Calculated properties

Formula & Symmetry & Case & Theory & Remark & Result \\
\hline
FeNi3Al4 & P4/mmm & -2.4% biaxial strain in the (100) plane & EAM (force field) & doubtful: this method may have relaxed the cell to another structure than the given one & lowest optical phonon at the zone centre (negative if imaginary) 81.96 cm⁻¹ \\
Ti3Fe & Immm & - & GGA-PBEsol & - & lowest optical phonon at the zone centre (negative if imaginary) 153.8 cm⁻¹ \\
ZrNi₂In & No. 225 & lattice fixed to that of TiNi₂In & DFT-LDA & - & density of states within about 0.2 eV of the Fermi level 0.754 states/eV per atom; mean Fermi velocity 3.474 10⁵ m/s; largest spin moment on one atom 0.000 μB \\
ZrSi₂CGe₂ & No. 44 & biaxially strained by -1.5% in the (100) plane & r²SCAN & doubtful & energy relative to the unstrained cell 2.992 meV/atom \\